Calculated properties

1. Cr3Ni12Al (space group P4/mmm): r2SCAN meta-GGA ΔH_f -0.09 eV per atom
2. Ba3AuI2 (space group #12): r²SCAN+rVV10 atomic volume 42.1 Å^3/atom
3. KUPuBr6 (space group #163): r²SCAN+U EFG V_zz (K) 0.133 ×10²¹ V/m², quadrupole asymmetry parameter for potassium 0.00, magnitude of the K quadrupole coupling constant 0.194 MHz, highest K NQR frequency 0.097 MHz, EFG V_zz (Br) -7.68 ×10²¹ V/m², quadrupole asymmetry parameter for bromine 0.30
4. La3Ag (space group #123): r2SCAN meta-GGA average Bader volume per La atom 32.6 Å3, average Bader volume per Ag atom 31.2 Å3